formula; space group; case; functional; calculated band gap [eV]
Ti5Co4Pt intermetallic; No. 123; -; rMS-RPBEl; 0.0
Hg2SiSe4; I-42m; on the lattice of Hg2SiS4; DD-RSH-CAM; 2.0
ordered Ga0.75Al0.25Se0.75S0.25; No. 156; -; rev-vdW-DF2; 1.0
CCl3F3Si; C2/m; at 1 GPa; r²SCAN+D4; 6.7
vanadium molybdenum boride (VMoB3); No. 38; Amm2 order with 56% unlike pairs; r²SCAN; 0.0
calcium zirconium tin sulfide (Ca2ZrSnS6); No. 14; +1.6% biaxial strain in the (001) plane, other dimensions held; GGA-PBEsol; 0.6
thallium nickel fluoride (TlNiF3); No. 221; on the lattice of TlPdF3; PBEsol+DMFT; 5.0
ordered Ag2GeS2Te0.5Se0.5; No. 8; -2% biaxial strain in the (001) plane; AM05; 0.4